- Ti2N(210) [P4_2/mnm]/IrGe4(0001) [P3_121] interface: r2SCAN+rVV10 work of separation 3.56 J m⁻², shortest nearest-neighbour distance across the interface 2.49 Å, contact potential difference -0.557 eV